First-principles data

At the PET-OMAD-S (machine-learned potential) level, SrCa$_2$Se$_3$ (P-3m1) shows a polycrystalline shear modulus in the Voigt-Reuss-Hill approximation of 30.63 GPa, a Young's modulus (Voigt–Reuss–Hill average) of 75.75 GPa, a single-crystal elastic constant C11 of 86.27 GPa, a single-crystal elastic constant C12 of 25.21 GPa, a single-crystal elastic constant C13 of 32.16 GPa and a single-crystal elastic constant C33 of 79.66 GPa.
According to revM06, KNa$_2$POS$_3$ (Cm) has a calculated E$_{gap}$ of 5.60 eV.
At the LDA level, Hg$_3$Zn$_4$Te$_7$ (I-4m2) shows a mean atomic volume of 29.5 Å^3/atom.
According to r²SCAN, Cs$_6$B$_2$AsP$_3$ (P1) (remark: doubtful) has a directional harmonic mean hole mass ⟨1/m$_h$*⟩⁻¹ of 1.601 m₀.